Calculated properties

| compound | case | theory | remark | result |
|---|---|---|---|---|
| gas-phase reaction Al(NEt2)3 + H2S → Al(NEt2)2(SH) + HNEt2 | - | transition-state theory on r2SCAN-D4//PBE0-D3(BJ) | not checked against measurements; the reactants first form a complex; the barrier from the reactants' complex may be much higher | log10 of the rate per molecule in s⁻¹ under 100 Pa of the co-reactant (200 °C) 3.9; log10 of the rate per molecule in s⁻¹ under 100 Pa of the co-reactant (300 °C) 3.5; log10 of the rate per molecule in s⁻¹ under 100 Pa of the co-reactant (400 °C) 3.3 |
| gas-phase reaction WCl4 + NH3 → WCl3(NH2) + HCl | - | transition-state theory on r2SCAN-D4//PBE0-D3(BJ) | not checked against measurements; the saddle lies below the separated products; the barrier from the reactants' complex may be much higher | log10 of the rate per molecule in s⁻¹ under 100 Pa of the co-reactant (200 °C) -1.9; log10 of the rate per molecule in s⁻¹ under 100 Pa of the co-reactant (300 °C) -0.9; log10 of the rate per molecule in s⁻¹ under 100 Pa of the co-reactant (400 °C) -0.2 |
| gas-phase reaction NiBr2 + H2 → NiHBr + HBr | - | transition-state theory on CCSD(T)//PBE0-D3(BJ) | not checked against measurements; the saddle lies below the separated products; the program warned about an electronic state; a large T1 diagnostic; oxidative addition wasn't searched | log10 of the rate per molecule in s⁻¹ under 100 Pa of the co-reactant (200 °C) -5.8; log10 of the rate per molecule in s⁻¹ under 100 Pa of the co-reactant (300 °C) -3.6; log10 of the rate per molecule in s⁻¹ under 100 Pa of the co-reactant (400 °C) -2.1 |
| gas-phase reaction InMe2Cl + NH3 → InMeCl(NH2) + CH4 | - | transition-state theory on ωB97M(2)//PBE0-D3(BJ) | not checked against measurements; the barrier from the reactants' complex may be much higher | log10 of the rate per molecule in s⁻¹ under 100 Pa of the co-reactant (200 °C) -7.2; log10 of the rate per molecule in s⁻¹ under 100 Pa of the co-reactant (300 °C) -5.4; log10 of the rate per molecule in s⁻¹ under 100 Pa of the co-reactant (400 °C) -4.2 |
| the gas-phase reaction PMe3 + NH3 → PMe2(NH2) + CH4 | - | transition-state theory on ωB97M(2)//PBE0-D3(BJ) | not checked against measurements; the barrier from the reactants' complex may be much higher | log10 of the rate per molecule in s⁻¹ under 100 Pa of the co-reactant (200 °C) -29.0; log10 of the rate per molecule in s⁻¹ under 100 Pa of the co-reactant (300 °C) -23.4; log10 of the rate per molecule in s⁻¹ under 100 Pa of the co-reactant (400 °C) -19.3 |
| the gas-phase reaction Ta(OMe)5 + H2O → Ta(OH)(OMe)4 + MeOH | - | transition-state theory on CCSD(T)//PBE0-D3(BJ) | not checked against measurements; the saddle lies below the separated products; the reactants first form a complex; the barrier from the reactants' complex may be much higher | log10 of the rate per molecule in s⁻¹ under 100 Pa of the co-reactant (200 °C) 3.5; log10 of the rate per molecule in s⁻¹ under 100 Pa of the co-reactant (300 °C) 3.2; log10 of the rate per molecule in s⁻¹ under 100 Pa of the co-reactant (400 °C) 3.0 |
| gas-phase reaction SiMe3(OMe) + NH3 → SiMe2(NH2)(OMe) + CH4 | - | transition-state theory on PBE0-D3(BJ) | not checked against measurements; the barrier from the reactants' complex may be much higher | log10 of the rate per molecule in s⁻¹ under 100 Pa of the co-reactant (200 °C) -18.6; log10 of the rate per molecule in s⁻¹ under 100 Pa of the co-reactant (300 °C) -15.0; log10 of the rate per molecule in s⁻¹ under 100 Pa of the co-reactant (400 °C) -12.4 |
| gas-phase reaction Si3H8 + NH3 → SiH2(SiH3)(NH2) + SiH4 | - | transition-state theory on ωB97M(2)//PBE0-D3(BJ) | not checked against measurements; the barrier from the reactants' complex may be much higher | log10 of the rate per molecule in s⁻¹ under 100 Pa of the co-reactant (200 °C) -14.8; log10 of the rate per molecule in s⁻¹ under 100 Pa of the co-reactant (300 °C) -11.7; log10 of the rate per molecule in s⁻¹ under 100 Pa of the co-reactant (400 °C) -9.5 |
| the gas-phase reaction As(OMe)3 + NH3 → As(NH2)(OMe)2 + MeOH | - | transition-state theory on r2SCAN-D4//PBE0-D3(BJ) | not checked against measurements; the barrier from the reactants' complex may be much higher | log10 of the rate per molecule in s⁻¹ under 100 Pa of the co-reactant (200 °C) -10.7; log10 of the rate per molecule in s⁻¹ under 100 Pa of the co-reactant (300 °C) -8.5; log10 of the rate per molecule in s⁻¹ under 100 Pa of the co-reactant (400 °C) -6.9 |
| gas-phase reaction Ta(NtBu)(NMe2)3 + H2 → Ta(NtBu)H(NMe2)2 + HNMe2 | - | transition-state theory on ωB97M(2)//PBE0-D3(BJ) | not checked against measurements | log10 of the rate per molecule in s⁻¹ under 100 Pa of the co-reactant (200 °C) -7.6; log10 of the rate per molecule in s⁻¹ under 100 Pa of the co-reactant (300 °C) -5.6; log10 of the rate per molecule in s⁻¹ under 100 Pa of the co-reactant (400 °C) -4.1 |
| the gas-phase reaction AlMe2(OiPr) + HF → AlMe2F + iPrOH | - | transition-state theory on PBE0-D3(BJ) | not checked against measurements; the reactants first form a complex; the barrier from the reactants' complex may be much higher; at the collision or kT/h limit | log10 of the rate per molecule in s⁻¹ under 100 Pa of the co-reactant (200 °C) 7.0 |
| the gas-phase reaction Zn(OiPr)2 + H2O → Zn(OH)(OiPr) + iPrOH | - | transition-state theory on CCSD(T)//PBE0-D3(BJ) | not checked against measurements; the saddle lies below the separated products; the reactants first form a complex; the barrier from the reactants' complex may be much higher | log10 of the rate per molecule in s⁻¹ under 100 Pa of the co-reactant (200 °C) 4.6; log10 of the rate per molecule in s⁻¹ under 100 Pa of the co-reactant (300 °C) 4.1; log10 of the rate per molecule in s⁻¹ under 100 Pa of the co-reactant (400 °C) 3.8 |
| gas-phase reaction NbI5 + NH3 → NbI4(NH2) + HI | - | transition-state theory on PBE0-D3(BJ)//ωB97M-V | not checked against measurements; the saddle lies below the separated products; the barrier from the reactants' complex may be much higher | log10 of the rate per molecule in s⁻¹ under 100 Pa of the co-reactant (200 °C) -1.4; log10 of the rate per molecule in s⁻¹ under 100 Pa of the co-reactant (300 °C) -0.8; log10 of the rate per molecule in s⁻¹ under 100 Pa of the co-reactant (400 °C) -0.3 |
| gas-phase reaction PH2(tBu) + H2O → PH2(OH) + isobutane | - | transition-state theory on ωB97M-V//PBE0-D3(BJ) | not checked against measurements; the barrier from the reactants' complex may be much higher | log10 of the rate per molecule in s⁻¹ under 100 Pa of the co-reactant (200 °C) -30.5; log10 of the rate per molecule in s⁻¹ under 100 Pa of the co-reactant (300 °C) -24.7; log10 of the rate per molecule in s⁻¹ under 100 Pa of the co-reactant (400 °C) -20.7 |
| gas-phase reaction MoCl4(PMe3)2 + NH3 → MoCl3(NH2)(PMe3)2 + HCl | - | transition-state theory on PBE0-D3(BJ) | not checked against measurements; the saddle lies below the separated products; a lower saddle may have been missed; the barrier from the reactants' complex may be much higher | log10 of the rate per molecule in s⁻¹ under 100 Pa of the co-reactant (200 °C) -4.0; log10 of the rate per molecule in s⁻¹ under 100 Pa of the co-reactant (300 °C) -3.1; log10 of the rate per molecule in s⁻¹ under 100 Pa of the co-reactant (400 °C) -2.4 |
| gas-phase reaction Zr(NEt2)4 + H2S → Zr(NEt2)3(SH) + HNEt2 | - | transition-state theory on ωB97M-V//PBE0-D3(BJ) | not checked against measurements; the barrier from the reactants' complex may be much higher | log10 of the rate per molecule in s⁻¹ under 100 Pa of the co-reactant (200 °C) 0.5; log10 of the rate per molecule in s⁻¹ under 100 Pa of the co-reactant (300 °C) 0.6; log10 of the rate per molecule in s⁻¹ under 100 Pa of the co-reactant (400 °C) 0.7 |
| gas-phase reaction Ru(dmpd)2 + NH3 → Ru(dmpd)(NH2) + Hdmpd | dmpd: 2,4-dimethylpentadienyl | transition-state theory on CCSD(T)//PBE0-D3(BJ) | not checked against measurements; the saddle lies below the separated products; the barrier from the reactants' complex may be much higher | log10 of the rate per molecule in s⁻¹ under 100 Pa of the co-reactant (200 °C) -9.3; log10 of the rate per molecule in s⁻¹ under 100 Pa of the co-reactant (300 °C) -5.8; log10 of the rate per molecule in s⁻¹ under 100 Pa of the co-reactant (400 °C) -4.4 |
| gas-phase reaction Cr(Me-amd)3 + H2O → Cr(OH)(Me-amd)2 + HMe-amd | Me-amd: N,N'-dimethylacetamidinato | transition-state theory on ωB97M(2)//PBE0-D3(BJ) | not checked against measurements; the saddle lies below the separated products; a lower saddle may have been missed; the barrier from the reactants' complex may be much higher | log10 of the rate per molecule in s⁻¹ under 100 Pa of the co-reactant (200 °C) -2.5; log10 of the rate per molecule in s⁻¹ under 100 Pa of the co-reactant (300 °C) -1.8; log10 of the rate per molecule in s⁻¹ under 100 Pa of the co-reactant (400 °C) -1.3 |
| the gas-phase reaction SiMe2(NMe2)2 + H2O → SiMe(NMe2)2(OH) + CH4 | - | transition-state theory on ωB97M-V//PBE0-D3(BJ) | not checked against measurements; the barrier from the reactants' complex may be much higher | log10 of the rate per molecule in s⁻¹ under 100 Pa of the co-reactant (200 °C) -19.5; log10 of the rate per molecule in s⁻¹ under 100 Pa of the co-reactant (300 °C) -15.8; log10 of the rate per molecule in s⁻¹ under 100 Pa of the co-reactant (400 °C) -13.2 |
| the gas-phase reaction Mo(NtBu)2(NMe2)2 + H2 → Mo(NtBu)2H(NMe2) + HNMe2 | - | transition-state theory on r2SCAN-D4//PBE0-D3(BJ) | not checked against measurements | log10 of the rate per molecule in s⁻¹ under 100 Pa of the co-reactant (200 °C) -9.1; log10 of the rate per molecule in s⁻¹ under 100 Pa of the co-reactant (300 °C) -6.9; log10 of the rate per molecule in s⁻¹ under 100 Pa of the co-reactant (400 °C) -5.4 |
| gas-phase reaction Ti(OMe)4 + H2S → Ti(OMe)3(SH) + MeOH | - | transition-state theory on ωB97M-V//PBE0-D3(BJ) | not checked against measurements; the saddle lies below the separated products; the barrier from the reactants' complex may be much higher | log10 of the rate per molecule in s⁻¹ under 100 Pa of the co-reactant (200 °C) -1.9; log10 of the rate per molecule in s⁻¹ under 100 Pa of the co-reactant (300 °C) -1.1; log10 of the rate per molecule in s⁻¹ under 100 Pa of the co-reactant (400 °C) -0.6 |
| gas-phase reaction Ga(acac)3 + HF → GaF(acac)2 + Hacac | acac: acetylacetonato | transition-state theory on PBE0-D3(BJ) | not checked against measurements; the barrier from the reactants' complex may be much higher | log10 of the rate per molecule in s⁻¹ under 100 Pa of the co-reactant (200 °C) -3.9; log10 of the rate per molecule in s⁻¹ under 100 Pa of the co-reactant (300 °C) -2.8; log10 of the rate per molecule in s⁻¹ under 100 Pa of the co-reactant (400 °C) -2.0 |
| the gas-phase reaction Rh(acac)(chd) + H2 → RhH(chd) + Hacac | acac: acetylacetonato, chd: 1,3-cyclohexadiene | transition-state theory on ωB97M-V//PBE0-D3(BJ) | not checked against measurements; the saddle lies below the separated products; oxidative addition wasn't searched | log10 of the rate per molecule in s⁻¹ under 100 Pa of the co-reactant (200 °C) -7.3; log10 of the rate per molecule in s⁻¹ under 100 Pa of the co-reactant (300 °C) -5.3; log10 of the rate per molecule in s⁻¹ under 100 Pa of the co-reactant (400 °C) -3.9 |
| gas-phase reaction SiH3(NEt2) + H2O → SiH3(OH) + HNEt2 | - | transition-state theory on r2SCAN-D4//PBE0-D3(BJ) | not checked against measurements; the barrier from the reactants' complex may be much higher | log10 of the rate per molecule in s⁻¹ under 100 Pa of the co-reactant (200 °C) -4.3; log10 of the rate per molecule in s⁻¹ under 100 Pa of the co-reactant (300 °C) -3.2; log10 of the rate per molecule in s⁻¹ under 100 Pa of the co-reactant (400 °C) -2.5 |
| gas-phase reaction Si(nPr)Cl3 + H2O → Si(nPr)Cl2(OH) + HCl | - | transition-state theory on ωB97M(2)//PBE0-D3(BJ) | not checked against measurements; the barrier from the reactants' complex may be much higher | log10 of the rate per molecule in s⁻¹ under 100 Pa of the co-reactant (200 °C) -7.1; log10 of the rate per molecule in s⁻¹ under 100 Pa of the co-reactant (300 °C) -5.5; log10 of the rate per molecule in s⁻¹ under 100 Pa of the co-reactant (400 °C) -4.4 |
| gas-phase reaction MoOCl4 + SiH4 → Mo(O)HCl3 + SiH3Cl | - | transition-state theory on PBE0-D3(BJ) | not checked against measurements | log10 of the rate per molecule in s⁻¹ under 100 Pa of the co-reactant (200 °C) -5.1; log10 of the rate per molecule in s⁻¹ under 100 Pa of the co-reactant (300 °C) -3.7; log10 of the rate per molecule in s⁻¹ under 100 Pa of the co-reactant (400 °C) -2.7 |
| gas-phase reaction Ga(Me-amd)3 + H2O → Ga(OH)(Me-amd)2 + HMe-amd | Me-amd: N,N'-dimethylacetamidinato | transition-state theory on ωB97M-V//PBE0-D3(BJ) | not checked against measurements; the saddle lies below the separated products; the reactants first form a complex; the barrier from the reactants' complex may be much higher | log10 of the rate per molecule in s⁻¹ under 100 Pa of the co-reactant (200 °C) 4.9; log10 of the rate per molecule in s⁻¹ under 100 Pa of the co-reactant (300 °C) 4.1; log10 of the rate per molecule in s⁻¹ under 100 Pa of the co-reactant (400 °C) 3.5 |
| gas-phase reaction Ru(acac)2(CO)2 + NH3 → Ru(NH2)(acac)(CO)2 + Hacac | acac: acetylacetonato | transition-state theory on r2SCAN-D4//PBE0-D3(BJ) | not checked against measurements; the saddle lies below the separated products; a lower saddle may have been missed; the barrier from the reactants' complex may be much higher | log10 of the rate per molecule in s⁻¹ under 100 Pa of the co-reactant (200 °C) -8.1; log10 of the rate per molecule in s⁻¹ under 100 Pa of the co-reactant (300 °C) -6.2; log10 of the rate per molecule in s⁻¹ under 100 Pa of the co-reactant (400 °C) -4.9 |
| gas-phase reaction ZrCp2Me2 + NH3 → ZrCpMe2(NH2) + CpH | - | transition-state theory on ωB97M-V//PBE0-D3(BJ) | not checked against measurements; the barrier from the reactants' complex may be much higher | log10 of the rate per molecule in s⁻¹ under 100 Pa of the co-reactant (200 °C) -14.4; log10 of the rate per molecule in s⁻¹ under 100 Pa of the co-reactant (300 °C) -11.4; log10 of the rate per molecule in s⁻¹ under 100 Pa of the co-reactant (400 °C) -9.3 |
| the gas-phase reaction Ni(EtCp)2 + HF → Ni(EtCp)F + EtCpH | - | transition-state theory on ωB97M-V//PBE0-D3(BJ) | not checked against measurements; the saddle lies below the separated products; the barrier from the reactants' complex may be much higher | log10 of the rate per molecule in s⁻¹ under 100 Pa of the co-reactant (200 °C) -3.5; log10 of the rate per molecule in s⁻¹ under 100 Pa of the co-reactant (300 °C) -2.4; log10 of the rate per molecule in s⁻¹ under 100 Pa of the co-reactant (400 °C) -1.7 |
| gas-phase reaction Ga(OMe)3 + H2O → Ga(OH)(OMe)2 + MeOH | - | transition-state theory on ωB97M(2)//PBE0-D3(BJ) | not checked against measurements; the saddle lies below the separated products; the reactants first form a complex; the barrier from the reactants' complex may be much higher | log10 of the rate per molecule in s⁻¹ under 100 Pa of the co-reactant (200 °C) 5.6; log10 of the rate per molecule in s⁻¹ under 100 Pa of the co-reactant (300 °C) 5.1; log10 of the rate per molecule in s⁻¹ under 100 Pa of the co-reactant (400 °C) 4.7 |
| gas-phase reaction InBr3 + HF → InFBr2 + HBr | - | transition-state theory on ωB97M-V | not checked against measurements; the saddle lies below the separated products; a lower saddle may have been missed; the barrier from the reactants' complex may be much higher | log10 of the rate per molecule in s⁻¹ under 100 Pa of the co-reactant (200 °C) -0.2; log10 of the rate per molecule in s⁻¹ under 100 Pa of the co-reactant (300 °C) 0.7; log10 of the rate per molecule in s⁻¹ under 100 Pa of the co-reactant (400 °C) 1.1 |